DFT results

crystal	symmetry	case	method	remark	ionization potential [eV]	measured
alpha-quartz SiO2	P3121	(0001) surface, 9.1 Å film	LAK	-	8.76	SiO2 (amorphous): ionisation energy = 9.4 eV
orthorhombic ZnGeN2(100)	Pna21	8.1-Å-thick slab	HSE06@PBE	-	6.36	-
PbI2	Cmce	sheet, 1-layer slab	rSCAN	-	6.65	-
FeTeS(100)	Pmn21	9.0-Å-thick slab	revTPSS	doubtful	4.83	-
LiCuS	P63/mmc	(11-20) surface, 7.8 Å film	B3LYP	-	6.39	-
CuPt-ordered In2AsSb(11-20)	-	11.1-Å-thick slab	GGA-PBEsol	-	4.68	-
AlGa5Se5S	-	sheet	PBE0@PBE	doubtful	6.74	-
SiGe	R-3m	(10-10) surface, 3.4 Å film, hydrogen-capped	r²SCAN	-	5.43	-